{"formula": "low quartz SiO2(10-10) with 7.6 vicinal hydroxyls per nm²", "case": "intact adsorbed GaMe3, θ = 0.76 nm⁻²", "xc": "r2SCAN on r2SCAN+rVV10 geometries", "adsorbate-induced VL shift vs. the surface before adsorption [eV]": 0.01}
{"formula": "Sb2Te3", "case": "Te PKA, tetradymite structure, PKA bonded to 6 Sb, 140-atom supercell at 0 K, r2SCAN+rVV10 lattice constants, recoil direction [0.07 -1 0.93 0.13], 47° off the nearest bond direction, impact parameter 1.9 Å to the Te atom 4.0 Å ahead, single trajectory at a PKA energy of 13.1 eV", "xc": "r2SCAN molecular dynamics", "potential energy relative to the perfect crystal at 7.73 fs [eV]": 0.25, "potential energy relative to the perfect crystal at 10.28 fs [eV]": 0.44, "potential energy relative to the perfect crystal at 15.45 fs [eV]": 0.99, "potential energy relative to the perfect crystal at 23.46 fs [eV]": 2.20, "potential energy relative to the perfect crystal at 35.01 fs [eV]": 4.11, "potential energy relative to the perfect crystal at 51.55 fs [eV]": 5.49}
{"formula": "amorphous In-Ga-Zn-O (In:Ga:Zn = 1:1:4)", "case": "Zn atom (bonded to 4 O; 2.82 Å from the defect) at interstitial H (charge -1; as H on metal; nearest metals Zn at 1.7 Å, In at 2.0 Å, Zn at 2.8 Å, In at 3.3 Å and Zn at 3.4 Å)", "xc": "HSE06 on r2SCAN geometries", "remark": "such values missed their lab check; a learned potential made the glass; usually not the lowest form at this charge", "⁶⁷Zn NQCC (C_Q) [MHz]": 22.4}
{"formula": "one P atom on free-standing single-layer 1H-MoS2 bearing one top-face O-for-S substitution", "case": "where it ends up when dropped from above", "xc": "r2SCAN+rVV10", "remark": "bonds of the sheet break open", "z − z_mid (height above the sheet's mid-plane) [Å]": 2.15, "Bader charge on P [e]": 0.72, "magnetic moment on P within the projector augmented-wave sphere [μ_B]": 0.29, "d_min(guest P–sheet O) [Å]": 1.62, "d_min(guest P–sheet Mo) [Å]": 2.48, "maximal single-atom displacement in the host sheet [Å]": 0.88}
{"formula": "amorphous In-Ga-Zn oxide (In:Ga:Zn = 10:1:1)", "case": "O atom (bonded to 3 In and 1 Zn; 2.74 Å from the defect) at an O vacancy holding two H (charge 0; as two H on metals; the missing O was bonded to 3 In and 1 Ga; nearest metals Ga at 1.8 Å, In at 2.3 Å, In at 2.4 Å, In at 2.5 Å and In at 3.6 Å)", "xc": "HSE06 on r2SCAN geometries", "remark": "such values missed their lab check; a learned potential made the glass; includes a lasting rearrangement of the glass; the sign means little, as η is near 1", "C_Q(¹⁷O) [MHz]": 1.43}
{"formula": "wurtzite Al0.75Sc0.25N doped with Hf (6.25% of cation sites), charge-compensated by cation vacancies (2.08% of cation sites)", "case": "(0001) epitaxial film, biaxial strain of -3%, alloy modelled by one Al32Sc12Hf3N48 SQS, spatially uniform P reversal passing through hexagonal BN-like layers", "xc": "r2SCAN+rVV10", "remark": "not checked against measurements", "barrier height for polarization switching [meV per formula unit]": 390.6, "ΔE between final and initial polarization states, E_final − E_initial, with dopants kept on their original sites [meV per formula unit]": 10.7, "½ΔP on switching, c-axis component [μC cm⁻²]": 119.8}
{"formula": "C dangling bond back-bonded to three Si atoms near the interface of SiO2 on the polar (0001) and (000-1) faces of 4H-SiC", "case": "0.8 Å into the 4H-SiC from interface 2, the C face, (000-1), of 4H-SiC against SiO2, total charge +1, reaction: among the atoms of C-H + H on an anion, a step that breaks O-H and forms C-H", "xc": "HISS", "remark": "one path at one site in one model; the reactants have a lower arrangement; the same calculation in HSE06 missed its lab check", "ΔE_IS vs. neutral dangling bond, gas-phase H2 and a hole at the 4H-SiC valence band maximum [eV]": -3.28}
{"formula": "Nb_4/ZrN(100) (clean surface)", "case": "lowest-energy structure found, unreacted with the surface", "xc": "GGA-PBEsol", "remark": "the same calculation in r2SCAN+rVV10 missed its lab check; the program warned about an electronic state", "binding energy per atom relative to free atoms (positive = bound) [eV]": 6.32}
{"formula": "bare Cu(111) surface", "case": "C atom (bonded to 3 H and Si; one of 2 alike) of intact adsorbed SiMe2(OMe)2, θ = 1.14 nm⁻²", "xc": "r2SCAN ΔSCF on r2SCAN+rVV10 geometries", "remark": "not checked against measurements; the hole is probably overscreened in this small cell", "core-level C 1s binding-energy shift (relative to C bonded to 3 H and Si in gaseous SiMe2(OMe)2, after adding the adsorbate-free surface's work function) [eV]": -0.21, "final-state (screening) part of the C 1s shift (relative to C bonded to 3 H and Si in gaseous SiMe2(OMe)2, after adding the adsorbate-free surface's work function) [eV]": -1.77}
{"formula": "amorphous In-Ga-Zn-O (In:Ga:Zn = 5:1:6)", "case": "O atom (neighbours Ga at 1.82 Å (which has 5 O), Zn at 1.94 Å (4 O), In at 2.10 Å (6 O)), non-defective cell, melt-quench realization 6, spectrum broadened by 1 eV, photon energies calibrated using the experimental ZnO peak", "xc": "LAK with a full core hole on r2SCAN geometries", "remark": "not checked against measurements; a learned potential made the glass", "σ_peak (O K-edge absorption, 1st of 2 peaks) [Mb]": 1.02, "maximum cross-section σ_max of O K-edge absorption peak 2 of 2 [Mb]": 0.67}
{"formula": "[Ge(C6H5O7)]− in water", "case": "distorted trigonal pyramidal, singlet, ligand bound by 1 alcohol O and 2 carboxyl O, protonated at carboxyl O; ligand, in any protonation state: citrate", "xc": "ωB97M-V/SMD//B3LYP-D4 with no outer waters", "HOMO energy level (E_HOMO) [eV]": -9.597, "E_LUMO (possibly a diffuse state) [eV]": 1.003, "implicit solvation energy [kJ mol⁻¹]": -228.0, "dipole moment μ about the centre of mass [D]": 7.16}
{"formula": "splitting of Zn(OH)(H2O)2-OGa(OH)2(H2O) at the Zn-O linkage by aqueous H3PO4 etchant (cluster model for IGZO, ITO and other In, Ga, Zn or Sn oxides)", "case": "plus 3 explicit H2O, etchant conc. 1 M, route beginning with attachment of the incoming group to the metal", "xc": "ωB97M-V/C-PCM//B3LYP-D4", "remark": "this method missed its lab check; the metal has fewer neighbors than in many solids, so may react far more easily than its film; the metal may hold too few waters; ωB97M-V's barriers on metals are below measured ones; forms with a further bridge, which can be much lower, were left out", "overall free-energy barrier ΔG‡ (25 °C, largest climb from the reactants or any earlier minimum) [kJ mol⁻¹]": 35.0, "log10 of the reaction rate per bond in 1/s from the Eyring equation at 25 °C with 1 M etchant": 6.7}
{"formula": "θ-Al2O3", "case": "hydrogen–magnesium complex (H_i–Mg_Al), charge +1, spin 1/2, on the Al site with 6 O at a mean 1.93 Å, about C1 symmetry, nucleus: Mg with 6 O at 1.94 to 2.17 Å, part of the defect, 2.11 Å from the atom with the most spin", "xc": "PBEsol on HSE06 geometries", "remark": "HSE06, which gave the structure, may spread the hole too far; the isotropic part lacks core polarization", "isotropic part of the ²⁵Mg hyperfine tensor [MHz]": 1.49, "axial component b of the ²⁵Mg hyperfine tensor (A_∥ = A_iso + 2b) [MHz]": -0.13}
{"formula": "pristine Ru(0001)", "case": "one impact of a neutral 75 eV Ar atom, launched straight down at a 0 K slab, toward a spot 0.1 Å from the highest Ru atom, on a line 0.10 Å from a top Ru and 1.48 Å from another Ru 2.0 Å below the top, depths counted down from the highest host atom, negative values lying above it", "xc": "r2SCAN molecular dynamics", "remark": "one trajectory, not a mean", "nearest-neighbor distance of the projectile at t = 22.7 fs [Å]": 1.79, "nearest-neighbor distance of the projectile at t = 29.4 fs [Å]": 2.97, "nearest-neighbor distance of the projectile at t = 36.4 fs [Å]": 3.29, "nearest-neighbor distance of the projectile at t = 43.3 fs [Å]": 3.70, "nearest-neighbor distance of the projectile at t = 50.2 fs [Å]": 4.16}
{"formula": "the product complex of the gas-phase silylation Al(CH3)3 + Si2Cl6 → Al(SiCl3)(CH3)2 + SiCl3CH3", "case": "singlet", "xc": "ωB97X-D3(BJ)", "entropy difference ΔS vs. free reactants (298 K, 1 bar) [J/(mol K)]": -164.1, "additional inter-reactant Al–Cl bond distance [Å]": 2.56, "Mayer bond order of the additional Al–Cl bond between the two reactants": 0.32, "sum of Hirshfeld charges on the atoms of the first reactant [e]": -0.01}
{"formula": "gaseous AsMe2(NHtBu)", "case": "name: (tert-butylamino)dimethylarsine", "xc": "ωB97M-V//ωB97X-D3(BJ)", "remark": "not checked against measurements", "vertical ionisation energy (VIE) [eV]": 8.33, "adiabatic IE [eV]": 7.44}